Simulation summary

According to r²SCAN+rVV10, Lu2Pt [Pnma] has a cell volume per atom of 23 Å3/atom.